Calculations on Si on Ga's site next to a vacancy of Ga in wurtzite GaN [P63mc] (charge 0, C1 symmetry) with HSE06 at r2SCAN's lattice (remark: the ground state's spin is unsure) yield a shortest Si–N bond length at the defect of 1.697 angstrom.
Calculations on a Si atom (in a molecule with no bond to the surface; bonded to N and 3 C; one of 2 alike) of intact adsorbed SiMe3(NHSiMe3) on Si(100)-(2×1), with one OH and one H on each dimer, and every OH on the same side of the row (coverage 0.85 per nm²) with r2SCAN+rVV10 (remark: the surface is metastable, as it has a lower form) yield a length of the Si–N bond of 1.76 angstrom, a smallest bond length d(Si–C) of 1.86 angstrom, a length of the longest silicon–carbon bond of 1.87 angstrom and a z coordinate relative to the highest non-hydrogen atom of the slab without adsorbate of 2.5 angstrom.